DFT results

DFT (r2SCAN) gives Pd4Cu2Al in P1 a shortest Pd–Al bond length of 2.56 Å, a shortest Pd–Cu bond length of 2.56 Å and a closest Cu–Cu contact distance of 2.58 Å.